Computed values

compound  symmetry  system  theory  remark  result
clean monoclinic HfO2(001) slab  -  surface O atom (bonded to 2 Hf, and to Mo of the adsorbate; 0.3 Å below the adsorbate-free surface's top heavy atom) beside intact adsorbed MoF6, surface coverage 0.95 nm⁻²  r2SCAN on r2SCAN+rVV10 geometries  the surface is metastable, as it has a lower form; partly dissociated, with a bond stretched by over 18%; at best metastable, as a reacted form is lower; a bond of the surface opens; less sure, as electrons probably drifted into a level that the hole pulls down  final-state Bader charge of O, including the core-hole charge -0.67 e
gas-phase dissociation Fe(CO)3(py)⁺ → Fe(CO)3 + pyridine⁺  -  py: pyridine  ωB97M-V//ωB97X-D3(BJ)  not checked against measurements; a ground state's spin is unsure  fragmentation energy at 0 K 4.61 eV
ZrO2 (polar orthorhombic, No. 29) doped with Y and W on 6.25% and 3.12% of the cation sites respectively  -  stress-free boundary conditions, one quasirandom Zr29Y2WO64 simulation cell, whole-cell polarization switching that swaps polar and spacer layers  r²SCAN  the same calculation in r2SCAN+rVV10 missed its lab check; real films switch at far lower fields  ideal coercive field from the steepest point of the switching energy profile, forward 7.1 MV/cm; intrinsic E_c from the steepest slope of the path (backward) 7.8 MV/cm
MoSi2  -  [1-10]-oriented step edge on the (110) face, C11b structure, unreconstructed single-layer step on the vicinal (3 3 -2) surface, 11.7 Å terraces, second-lowest-energy edge termination (PBEsol, midway chemical potentials), least-coordinated atom Si with 5 neighbours, stoichiometric, averaged over Si atoms with 8 neighbours within 3.13 Å  GGA-PBEsol  -  displacement Δz from the ideal bulk site along the outward normal of the vicinal surface -0.04 Å; average bond length change relative to bulk -0.5 %
reaction Cu(dmap)2* → Cu(dmap)* + dmap* on Al-terminated θ-CuAl2(001) precovered with 5.5 C2H5 per nm²  -  1.83 nm² cell, dmap: 1-dimethylamino-2-propoxide  optB88-vdW//rev-vdW-DF2  the same calculation in rev-vdW-DF2 missed its lab check on clean surfaces' barriers; the surface itself rearranges; the layer rearranges into a higher form than its reference, and a lower one may exist; an adsorbed state may be short-lived; it may split as it lands  activation energy (E_a) relative to the adsorbed reactant state 0.49 eV
tellurantimony (Sb2Te3)  -  Ni atom occupying a Sb lattice site (Ni_Sb)  r2SCAN+rVV10 with HSE06 band edges  an unsure finite-size correction; spin-orbit coupling matters here, and is left out; less sure for a partly filled d or f shell; a charge may not be stable; this method missed its lab check  (-3/-1) CTL above the VBM 0.42 eV; (-3/-1) CTL below the CBM 0.01 eV
a-InGaZnO (In:Ga:Zn = 5:1:6)  -  Zn atom (bonded to 4 O at 1.91 to 2.13 Å), pristine, quenched model 7  r²SCAN  such values missed their lab check; a learned potential made the glass  ⁶⁷Zn quadrupole coupling constant (C_Q) 19.1 MHz; η (EFG) 0.86
Cu  Fm-3m  Mg-Mg pair (Mg on Cu's site), 108-site supercell, 2.71 Å apart, on lattice sites 2.53 Å apart, sharing 4 host neighbours  r²SCAN  -  relaxation volume change ΔV_rel on pairing 1.2 Å^3; largest shift in position of any host atom 0.08 Å; partial charge on magnesium from Bader analysis 1.52 e; minimum Mg-Cu distance 2.52 Å; offset Δr(Mg) from the lattice site 0.09 Å
gaseous Se(OMe)  -  name: methoxoselenium  binary-encounter-Bethe (BEB) theory on G0W0 levels//ωB97X-D3(BJ)  not checked against measurements  electron energy at the ionization cross section maximum 70 eV
Ta2O5 (amorphous, 4.7 surface OH per nm²)  -  C atom (in C3H9Si; bonded to 3 H and Si; one of 3 alike) of reacted SiMe3Cl (split into C3H9Si (on O) and Cl (with no bond to the surface)), surface coverage 0.79 nm⁻²  r2SCAN ΔSCF on r2SCAN+rVV10 geometries  its lab check passed, but had no case like this; one small patch, and a learned potential made the glass; the surface is metastable, as it has a lower form; other products may be lower  E_B(C 1s) (adsorbate-free surface E_vac = 0, calibrated to one experimental line) 288.20 eV
InGaZnO4  P2/m, No. 10  antisite Zn on the Ga sublattice adjacent to a Sn atom occupying a Ga lattice site (Zn_Ga–Sn_Ga), Ga and Zn ordered in rows, charge +1, spin 1/2, about C1 symmetry, nucleus: Ga with 5 O at 1.85 to 2.15 Å, 1.94 Å from the atom with the most spin  PBEsol on HSE06 geometries  the isotropic part lacks core polarization  ⁶⁹Ga isotropic hyperfine coupling -45.3 MHz; Ga-69 dipolar hyperfine constant A_dip (A∥ = A_iso + 2A_dip) -0.48 MHz
Si–Ge bond cleavage in Si(GeH3)(OH)2-GeH3 (a cluster model of SiGe) by F⁻ in aqueous solution  -  6 additional explicit water molecules, 1 M etchant, associative mechanism  ωB97M-V/SMD//B3LYP-D4  this method missed its lab check  Gibbs energy change ΔG for forming the prereaction complex from the separated reactants at 25 °C 5.7 kJ mol⁻¹; Gibbs energy of activation Δ‡G for TS1 measured from the isolated reactants (formation of the Si-F bond, 25 °C) 28.7 kJ mol⁻¹; ΔG for forming the first intermediate, an adduct, from the separate reactants at 25 °C 13.0 kJ mol⁻¹; Gibbs free energy of TS2 (Si–Ge bond cleavage) relative to the separated reactants at 25 °C 23.5 kJ mol⁻¹; Gibbs free energy of the second intermediate (bond cleaved, new group on the central atom) relative to the separated reactants at 25 °C 0.8 kJ mol⁻¹; Gibbs energy ΔG of transition state 3 (hydrogen transfer step) with respect to infinitely separated reactants at 25 °C 8.2 kJ mol⁻¹